formula & space group & system & theory & remark & result \\
\hline
monoclinic Au₆Ag & C2/m & - & DFT (PBEsol) & doubtful: the k-mesh, or the interpolation on it, may be too coarse & density of states within about 0.2 eV of the Fermi level 0.261 states/eV per atom \\
rhombohedral CuZn & R-3m & - & DFT (PBEsol) & - & density of states within about 0.2 eV of the Fermi level 0.273 states/eV per atom; mean Fermi velocity 11.47 10⁵ m/s \\
trigonal GeSi₃C₃Sn(11-20) & P3m1 & slab thickness = 6.7 Å & PBE+D3 & - & density of states within about 0.2 eV of the Fermi level 0.275 states/eV per atom \\
hexagonal ordered Hf₀.₅Zr₀.₅N(11-20) & P-6m2 & slab thickness = 4.7 Å & DFT (PBE) & - & density of states within about 0.2 eV of the Fermi level 0.635 states/eV per atom \\
orthorhombic ordered Sn₀.₅Ge₀.₅ & Pmma & - & DFT (PBEsol) & - & density of states within about 0.2 eV of the Fermi level 0.093 states/eV per atom \\
C40 TaGe₂(0001) & - & slab thickness = 9.0 Å & DFT (PBEsol) & - & density of states within about 0.2 eV of the Fermi level 0.837 states/eV per atom \\
tetragonal CuSnO₂ & P4mm & two-dimensional (2D) nanosheet, layer count 3 & DFT (LDA) & doubtful & density of states within about 0.2 eV of the Fermi level 0.490 states/eV per atom \\
BiVC2 & P3m1 & - & rev-vdW-DF2 & - & density of states within about 0.2 eV of the Fermi level 0.503 states/eV per atom \\
body-centered cubic Ta & - & - & PBE+SOC & - & density of states within about 0.2 eV of the Fermi level 1.406 states/eV per atom; mean Fermi velocity 5.715 10⁵ m/s \\
TaWO4 & Cmmm & (010) surface, 10.7 Å film & DFT (PBEsol) & doubtful & density of states within about 0.2 eV of the Fermi level 0.435 states/eV per atom \\
ThCr2Si2-type BaRh2As2 & I4/mmm & (101) surface, 3.8 Å film & DFT (PBEsol) & - & density of states within about 0.2 eV of the Fermi level 1.133 states/eV per atom \\
rhombohedral CaZrBi₂ & R-3m & - & DFT (PBE) & - & density of states within about 0.2 eV of the Fermi level 0.279 states/eV per atom; mean Fermi velocity 5.475 10⁵ m/s \\
MnFePdNi & P4mm & (110) surface, 7.6 Å film & DFT (PBEsol) & - & density of states within about 0.2 eV of the Fermi level 0.754 states/eV per atom; spin polarisation near the Fermi level -47.82 %; largest spin moment on one atom 3.961 μB \\
orthorhombic NiCu₂(001) & Immm & slab thickness = 11.2 Å & DFT (r2SCAN) & doubtful & density of states within about 0.2 eV of the Fermi level 0.609 states/eV per atom \\
YMnSi & P4/nmm & (100) surface, 5.8 Å film & DFT (PBEsol) & - & density of states within about 0.2 eV of the Fermi level 0.924 states/eV per atom; spin polarisation near the Fermi level 15.26 %; largest spin moment on one atom 2.232 μB \\
B20 NiSi & P213 & - & DFT (LDA) & - & density of states within about 0.2 eV of the Fermi level 0.335 states/eV per atom \\